DFT results

LAK on r2SCAN geometries run on a-InGaZnO4 obtained at a quenching rate of 3 K ps⁻¹, O atom (bonded to 1 In and 2 Ga; 3.46 Å from the defect) at interstitial H (charge -1; as a hydroxyl; nearest metals Ga at 2.4 Å, In at 2.5 Å, In at 2.8 Å, In at 3.2 Å and Zn at 3.3 Å) (remark: such values missed their lab check; a learned potential made the glass; it may ionize in a larger cell; metals trap two of the electrons, and in HSE06 such forms are almost never as stable as charge +1; includes a lasting rearrangement of the glass) finished: ¹⁷O QCC (C_Q) = 4.55 MHz